{"formula": "ZrCr2SiC4", "sg": "P3m1", "xc": "HSE06", "remark": "without LO-TO splitting", "highest phonon wavenumber at q = 0 (without LO–TO splitting) [cm^-1]": 740}
{"formula": "Pd2Co5NiGe4", "sg": "No. 42", "xc": "r2SCAN", "magnetization M [μ_B/atom]": 0.4}